Ga4Mn5Zn [P4/mmm, tetragonal], +2.4% biaxial strain in the (001) plane / DFT-PBEsol / density of states N(E) averaged over approximately EF ± 0.2 eV 0.546 states/eV per atom / spin polarization near EF -36.85 % / largest atomic spin magnetic moment 2.583 μ_B / mean biaxial stress (tension positive) 4.057 GPa
C14H24N2NiO15P4 [C2/c, monoclinic], at 1 GPa / M08-SO / magnetization M 0.0 μ_B/atom
FrKNaAs [P-3m1] / BLYP+SOC / calculated band gap Eg 0.0 eV
Al2BP4Sc [Imm2, orthorhombic] / DFT (LDA) / density of states N(E) averaged over approximately EF ± 0.2 eV 0.245 states/eV per atom
NiTa7 [Im-3m, cubic] / WC / calculated band gap Eg 0.0 eV
Au2IrPd4Pt [I4/mmm, tetragonal] / vdW-DF-cx (remark: doubtful: the average over energy may be far from the value at the Fermi level itself, and can even change the other way) / density of states N(E) averaged over approximately EF ± 0.2 eV 1.317 states/eV per atom
CrNRu2Zn [P4/mmm, tetragonal] / DFT (r2SCAN) / compression modulus 223 GPa
Cu4Pb2SeSTe4 [Cm] / MS2 / calculated band gap Eg 0.0 eV
Au4GeSb3 [Pm-3m] / MN12-SX / calculated band gap Eg 0.0 eV
Cr2FeGaN [P4/mmm], +2.4% biaxial strain in the (001) plane, other dimensions held / DFT (LDA) / density of states N(E) averaged over approximately EF ± 0.2 eV 0.923 states/eV per atom / spin polarization near EF -4.76 % / largest atomic spin magnetic moment 1.061 μ_B / MCA energy (positive for easy-axis anisotropy) -0.002 meV/atom / Ku -0.027 MJ/m³ / orbital moment of the most magnetic element 0.066 μ_B
K2In2S3Te [C2] / DFT-PBEsol / εs 10
Ba3Ni4O8Sr [Imm2, orthorhombic], +0.5% uniaxial strain along [001] / DFT-PBEsol / strain-induced change in total energy 0.111 meV/atom / uniaxial stress (+ tensile, − compressive) 0.647 GPa
C2F3N [Cmc21, orthorhombic], at 3 GPa / rVV10 / calculated lowest direct bandgap 6.593 eV
Br4CuGa [I-4, tetragonal] / PET-MAD-S 1.6 (machine-learned potential) / volume 30 A^3/atom
Ag3Co4Ru [Pmmm, orthorhombic] / DFT (r2SCAN) / calculated band gap Eg 0.0 eV
HfSTe5Zr2 [Cm, monoclinic], +1% biaxial strain in the (001) plane, other dimensions held / DFT (LDA) / density of states N(E) averaged over approximately EF ± 0.2 eV 0.236 states/eV per atom